Calculated properties

DFT (PBEsol) run on Heusler-type Mn3Si, Au_Si defect, on 1 of 8 sublattice sites (remark: doubtful) finished: length of lattice vector a = 5.610 Å, avg. dopant–NN distance (8 neighbors) = 2.550 Å, lattice volume change on a per-atom basis = 2.468 %